freestanding Hf0.5Zr0.5O2 membrane with (210) faces and 8 cation layers, derived from the antipolar orthorhombic Pbca polymorph, indexed on a 10.0 × 5.2 × 5.1 Å cell, Hf and Zr in alternate planes, with 3 H2O taken up on each face per 73 Å² cell by one-shot HSE06 on r2SCAN+rVV10 orbitals and geometries (remark: not checked against measurements) => E − E_ref (ref.: bulk monoclinic P21/c with isolated H2O at 0 K) 183.5 meV per cation, ΔE_bulk of the parent phase relative to the m-phase (P21/c) 55.1 meV per cation
Pbcn HfO2 (010) slab in vacuum (6 cation layers), indexed on a 4.9 × 5.7 × 5.2 Å cell, with 2 H2O taken up on each face per 25 Å² cell by r2SCAN on r2SCAN+rVV10 geometries (remark: not checked against measurements; it may have no barrier to the lower form; only metastable) => E − E_ref (ref.: bulk monoclinic P21/c with isolated H2O at 0 K) 56.9 meV per cation
Pbcn ZrO2 (010) slab in vacuum (6 cation layers), indexed on a 5.0 × 5.6 × 5.2 Å cell, with 2 H2O taken up on each face per 26 Å² cell by r2SCAN+rVV10 (remark: not checked against measurements; the Pbcn crystal isn't quite a minimum; it may have no barrier to the lower form; only metastable) => E − E_ref (ref.: bulk monoclinic P21/c with isolated H2O at 0 K) 133.2 meV per cation, energy relative to the most stable structure found for this film 127 meV per cation